DFT results

When BIn2P3 in I-4m2 (-1.5% [001] uniaxial strain) is calculated with r²SCAN, the mean lateral strain ε_lat is 0.540 %.
When dolomite C2CaMgO6 (+0.5% [0001] uniaxial strain) is calculated with r²SCAN, the mean lateral strain ε_lat is -0.110 %.
When Cl6LiNa2Rh in R3 (+0.8% [0001] uniaxial strain) is calculated with r²SCAN, the mean lateral strain ε_lat is -0.108 %.
We ran r²SCAN on WC-type zirconium monotelluride (+0.75% [11-20] uniaxial strain) and found that its mean lateral strain ε_lat is -0.217 %.
When Cd4S2SeTe in R3m (-0.75% [1-100] uniaxial strain) is calculated with r²SCAN, the mean lateral strain ε_lat is 0.261 %.
We ran r²SCAN on In2MgO6Sn in R3 (+1% [1-100] uniaxial strain) and found that its mean lateral strain ε_lat is -0.320 %.
When CuNb2S5O in P1 (+1.5% uniaxial strain along [010]) is calculated with r²SCAN, the mean lateral strain ε_lat is -0.411 %.
When Sr2PtAl in R3m (-2% uniaxial strain along [11-20]) is calculated with r²SCAN, the mean lateral strain ε_lat is 0.896 %.
We ran r²SCAN on NiAs-type niobium monosulfide (+2% [1-100] uniaxial strain) and found that its mean lateral strain ε_lat is -0.621 %.
We ran r²SCAN on AsI6Li2Tl in R-3 (+1% [0001] uniaxial strain) and found that its mean lateral strain ε_lat is -0.166 %.
When trirutile zinc tantalate (-1.5% [001] uniaxial strain) is calculated with r²SCAN, the mean lateral strain ε_lat is 0.528 %.
We ran r²SCAN on C3Si5 in I-42m (+3% [001] uniaxial strain) and found that its mean lateral strain ε_lat is -0.703 %.